Simulation summary

| crystal | space group | system | functional | remark | result |
|---|---|---|---|---|---|
| an SnS-type monolayer of SiSe | - | relaxed from a polar start | r²SCAN+rVV10 | not checked against measurements; another form is lower than the polar one | shortest Si–Se bond length for 5-coordinate Si 2.44 angstrom; largest Si-Se separation within the 5-atom coordination shell of Si 3.62 angstrom |
| alpha-quartz SiO2 | P3221 | Al on Si's site next to Ga on Si's site, charge -1, spin 1/2, about C1 symmetry, nucleus: Si with 4 O at 1.58 to 1.62 Å, 3.91 Å from the atom with the most spin | r²SCAN on HSE06 geometries | the isotropic part lacks core polarization | isotropic ²⁹Si hyperfine parameter A_iso 2.67 MHz; ²⁹Si anisotropic HFCC A_aniso (A∥ = A_iso + 2A_aniso) -0.36 MHz |
| amorphous ternary oxide containing indium and gallium in a mole ratio of 1 to 2 | - | O atom (bonded to 2 In and 2 Ga; 2.80 Å from the defect) at an O vacancy holding one H (charge +1; as H on metal; the missing O was bonded to 2 In and 1 Ga; nearest metals Ga at 1.7 Å, In at 2.1 Å, In at 2.3 Å, Ga at 3.4 Å and Ga at 3.5 Å) | DFT-r2SCAN | such values missed their lab check; a learned potential made the glass | C_Q (e²qQ/h) of ¹⁷O 4.56 MHz; EFG tensor asymmetry 0.67 |
| the reaction Pt(CH3)3(Cp)* → Pt(CH2)(CH3)2(Cp)* + H* on Si-terminated PtSi(011) (axes b < a < c) precovered with 3.8 N(CH3)2 per nm² | - | 1.58 nm² cell | rev-vdW-DF2 | - | C–H distance in the transition state, breaking bond 1.95 angstrom; ν_imag of the transition state (magnitude, slab frozen) 239 cm⁻¹; net QTAIM charge on the adsorbate in the transition state -0.39 e; zero-point energy correction to the forward activation energy -0.18 eV |
| amorphous Si3N4 surface terminated with 4.3 NH2 and 4.3 NH per nm² | - | etch step (*N)2(*NH)SiF + HF(g) + NH3(g) → (*N)(*NH)SiF2 + *NH + NH3(g) (HF breaking the Si-N back bond (to *N), with NH3 as the proton's relay), at the Si that starts bonded to F at 1.61, N at 1.70, N at 1.78 and N at 1.82 Å, whose 1.78 Å bond breaks, 1.16 nm² cell | rev-vdW-DF2//r²SCAN+rVV10 | r2SCAN+rVV10 missed its lab check on barriers; a higher saddle may lie on the way; its edge-sharing tetrahedra may be unusually reactive; one patch of a glass that a learned potential made; one site of one small amorphous model; other bonds change too; the saddle covers only part of the step; the surface is metastable, as it has a lower form | activation barrier from an intermediate 2.21 eV; relative TS energy (separated reactants = 0) -0.23 eV; reverse barrier from an intermediate 1.61 eV |
| one V adatom on free-standing monolayer 1H-MoS2 with one Mo replaced by Re | - | - | r²SCAN+rVV10 | this method missed its lab check | ETS − E_free atom for penetration through the sheet -1.43 eV; transition-state energy for passing through the sheet, relative to bulk V 3.48 eV; energy relative to an adatom on the pristine sheet at the transition state for passing through 1.01 eV |
| bare GaAs(110) | - | band of the rock of CH3 bonded to N (the lower in wavenumber of 2 such; 3 modes per cell) at the reacting site after the step SiMe3(NMe2) → SiMe3* + NMe2*, 1.4 nm² cell | r²SCAN+rVV10 | not checked against measurements; the product may have lower forms | infrared intensity per cell for polarization perpendicular to the surface 1.6 km/mol |
| clean rutile-TiO2(110) slab | - | surface Ti atom (bonded to 5 O, and to O of the adsorbate; 1.0 Å below the adsorbate-free surface's top heavy atom) beside the adsorbed product of the step H2O → OH* + H* (H2O dissociates at a bond to H), coverage 0.87 per nm² | r²SCAN ΔSCF on r²SCAN+rVV10 geometries | the product may have lower forms; less sure for a transition metal in a compound | initial-state contribution to the Ti 2p3/2 core-level shift relative to the substrate peak 0.04 eV |